{"compound": "Ti₂Co₂SnSb", "space_group": "P-4m2, No. 115", "method": "r²SCAN", "D_calc [g/cm^3]": 7.39, "formation energy with respect to competing phases [meV/atom]": 59, "cohesive energy of the solid [eV atom⁻¹]": 4.56, "D(E_F) [per eV per atom]": 0.96}
{"compound": "Zn₂In₂GaAs₃Te₂", "space_group": "C2, No. 5", "method": "r2SCAN+rVV10", "D_calc [g/cm^3]": 5.60, "formation energy with respect to competing phases [meV/atom]": 36, "cohesive energy of the solid [eV atom⁻¹]": 3.00}
{"compound": "Ca₄AgAsSe₂", "space_group": "I4/mmm, No. 139", "method": "r2SCAN+rVV10", "D_calc [g/cm^3]": 3.90, "formation energy with respect to competing phases [meV/atom]": 138, "cohesive energy of the solid [eV atom⁻¹]": 4.07}
{"compound": "In₅Nb₁₂O₃₂", "space_group": "P2/m, No. 10", "method": "r²SCAN", "D_calc [g/cm^3]": 4.82, "formation energy with respect to competing phases [meV/atom]": 56, "cohesive energy of the solid [eV atom⁻¹]": 6.23, "D(E_F) [per eV per atom]": 0.10}
{"compound": "Sr4Pb4FeAl3V4O24", "space_group": "P-43m", "method": "r²SCAN", "D_calc [g/cm^3]": 7.03, "formation energy with respect to competing phases [meV/atom]": 120, "cohesive energy of the solid [eV atom⁻¹]": 5.56}
{"compound": "zinc blende manganese monoarsenide", "method": "r²SCAN", "D_calc [g/cm^3]": 4.61, "formation energy with respect to competing phases [meV/atom]": 282, "cohesive energy of the solid [eV atom⁻¹]": 3.21, "D(E_F) [per eV per atom]": 0.35, "expt.": "MnAs (P63/mmc): density = 6.17 g/cm³ (powder, 293 K)"}
{"compound": "Mg₃Hf₅O₁₃", "space_group": "P-1, No. 2", "method": "r²SCAN", "D_calc [g/cm^3]": 7.93, "formation energy with respect to competing phases [meV/atom]": 73, "cohesive energy of the solid [eV atom⁻¹]": 7.01}
{"compound": "HfSn₃O₈", "space_group": "P2, No. 3", "method": "r2SCAN+rVV10", "D_calc [g/cm^3]": 7.72, "formation energy with respect to competing phases [meV/atom]": 29, "cohesive energy of the solid [eV atom⁻¹]": 5.73}
{"compound": "Li₂MgSnSe₄", "space_group": "Pc, No. 7", "method": "r2SCAN+rVV10", "D_calc [g/cm^3]": 3.85, "formation energy with respect to competing phases [meV/atom]": -10, "cohesive energy of the solid [eV atom⁻¹]": 3.51, "expt.": "Li2MgSnSe4 (orthorhombic): density = 3.867 g/cm³ (calculated from X-ray cell)"}
{"compound": "K₂AgSbS₃", "space_group": "P2₁3, No. 198", "method": "r2SCAN+rVV10", "D_calc [g/cm^3]": 3.48, "formation energy with respect to competing phases [meV/atom]": 25, "cohesive energy of the solid [eV atom⁻¹]": 3.27}
{"compound": "Li5AlO4", "space_group": "Pbca", "method": "r²SCAN", "D_calc [g/cm^3]": 2.29, "formation energy with respect to competing phases [meV/atom]": -20, "cohesive energy of the solid [eV atom⁻¹]": 4.68, "expt.": "Li5AlO4 (phase not stated): density = 2.22 g/cm³"}
{"compound": "CuBe4CoO6", "space_group": "P63/mmc", "method": "r2SCAN+U", "D_calc [g/cm^3]": 4.51, "formation energy with respect to competing phases [meV/atom]": 18}